Computed values

r2SCAN+rVV10 run on NpTlLiBr5 [C2/c, #15] finished: electron effective mass me* at 5° from c = 38 mₑ
r2SCAN+U+rVV10 run on MnNa2I2Br2 [Cmmm, #65] finished: me* along c = 0.55 mₑ
r2SCAN+U run on TiFeSbO6 [P-31c, #163] finished: in-plane (ab) electron effective mass = 3.0 mₑ
r²SCAN run on Cs2CuF6 [I4/mmm] finished: in-plane (ab) electron effective mass = 8.7 mₑ, me* along c = 6.7 mₑ
r2SCAN+rVV10 run on Ce2LiI6 [P-1, #2] finished: me* at 2° from b = 32 mₑ
r²SCAN run on Pa2SrBa3O9 [C2, #5] finished: me* along c = 8.8 mₑ, electron effective mass me* along the b direction = 35 mₑ
r²SCAN run on Sn2PtRuTa2 [I-42d, #122] finished: in-plane (ab) electron effective mass = 0.34 mₑ, me* along c = 0.32 mₑ
r2SCAN+rVV10 run on CdMg2Rb3Cl9 [P-3m1, #164] finished: in-plane (ab) electron effective mass = 0.38 mₑ, me* along c = 0.44 mₑ